DFT results

| Crystal | Space group | Method | Remark | Formation energy from the elements [eV per atom] |
|---|---|---|---|---|
| NbRu₂Zn intermetallic | Fm-3m | r²SCAN-L | - | -0.29 |
| Ti2ReS3Se3 | Cm | MACE-MPA-0 (machine-learned potential) | doubtful: it includes the strain energy of another functional's geometry | -0.84 |
| In₃P₂As | I4/mmm | DFT (PBEsol) | - | -0.04 |
| TiWGe (titanium tungsten germanide) | P4/nmm | DFT-LDA | doubtful: it includes the strain energy of another functional's geometry | -0.34 |
| Pt₃IrGe₄ (platinum iridium germanide) | C2/m | MACE-MPA-0 (machine-learned potential) | - | -0.35 |
| Au₂Ag₆Bi intermetallic | Immm | r²SCAN+SOC | doubtful: it includes the strain energy of another functional's geometry | 0.05 |
| NbAg₃ intermetallic | Fm-3m | mBEEF | - | 0.37 |
| CoAu₂Ni₃Si₆ (cobalt gold nickel silicide) | P4mm | DFT (PBEsol) | - | -0.26 |